| compound | space group | case | method | remark | result |
|---|---|---|---|---|---|
| Ni2V2O7 | C2/m | (010) surface, ending in Ni over 2 O, from the bulk band edges | r²SCAN+U | - | ionization potential 7.2 eV |
| wurtzite beryllium telluride | - | magnesium-for-beryllium substitution (MgBe), in the growth regime where the defect forms most readily | r²SCAN with HSE06 band edges | - | formation energy with Fermi level at valence band top (charge 0) 0.64 eV; formation energy with Fermi level at valence band top (charge -1) 4.09 eV; formation energy with Fermi level at valence band top (charge -2) 6.22 eV |
| AlCuTeSe | Cc, no. 9 | fluorine-for-selenium substitution (FSe), in the growth regime where the defect forms most readily | r²SCAN with HSE06 band edges | further charges may be stable | formation energy with Fermi level in mid gap 2.47 eV |
| BaGeTeO6 | P-6c2, no. 188 | fluorine-for-oxygen substitution (FO), in the growth regime where the defect forms most readily | r²SCAN with HSE06 band edges | - | formation energy with Fermi level at valence band top (charge +1) -1.88 eV; formation energy with Fermi level at valence band top (charge 0) 1.81 eV; formation energy with Fermi level at valence band top (charge -1) 5.54 eV |
| Ir2Tm(100) | Fd-3m, no. 227 | half a layer of Ir termination above Tm | r2SCAN meta-GGA | - | outer atoms move out from slab middle (Ir) -0.18 Å |
| ferroelectric orthorhombic hafnium oxide | - | vacancy–fluorine complex (VHf–FO) | r2SCAN meta-GGA | F_O–v_Hf can rearrange into a lower defect | lowest energy found relative to the nearest pair (charge -3, 3.26 Å apart) 1.07 eV; lowest energy found relative to the nearest pair (charge -3, 3.52 Å apart) 0.99 eV; lowest energy found relative to the nearest pair (charge -3, 4.02 Å apart) 1.06 eV; lowest energy found relative to the nearest pair (charge -3, 4.34 Å apart) 0.91 eV; lowest energy found relative to the nearest pair (charge -3, 4.46 Å apart) 0.93 eV; lowest energy found relative to the nearest pair (charge -3, 4.75 Å apart) 0.99 eV |
| ordered CdSe0.2S0.8 | R3m, no. 160 | interstitial sulfur (S_{i}) | HSE06 hybrid DFT | - | transition level above valence band (+2/+1) 0.05 eV; transition level below conduction band (+2/+1) 1.67 eV; transition level above valence band (+1/0) 0.28 eV; transition level below conduction band (+1/0) 1.43 eV |
| IGZO (InGaZnO4) | P2/m, no. 10 | tungsten–nitrogen complex (WIn–NO), modeled as an ordered alloy | PBE0 | N_O–W_In(+5) is lower with its parts further apart; the host may rearrange around N_O–W_In(+5); N_O–W_In(+5) may not be converged; the host may rearrange around N_O(+2); W_In(+3) may not be converged | binding energy (positive if they attract) (N_O(+2) + W_In(+3) → N_O–W_In(+5)) -0.67 eV |
| Ca4MgRh | C2/c | (001) surface, ending in Ca over Ca | r2SCAN meta-GGA | - | work function 2.6 eV |
| gold(I) chloride (AuCl) | I41/amd, no. 141 | self-localized hole | r²SCAN+rVV10 | no self-trapped carrier was found | trapping energy 0.00 eV |
| argyrodite-type TaAg7S6 | Pc, no. 7 | self-trapped electron polaron | r2SCAN meta-GGA | no self-trapped carrier was found | trapping energy 0.00 eV |
| ZrCuSiAs-type ZnLaAsO | - | lithium-for-zinc substitution (LiZn), in the growth regime where the defect forms most readily | r²SCAN with HSE06 band edges | - | formation energy with Fermi level in mid gap -0.65 eV |